r2SCAN meta-GGA gives Sc₆GeAs₂Te₃ [P1̄] a lattice constant a of 3.992 Å, a lattice constant b of 8.117 Å and a lattice constant c of 9.047 Å.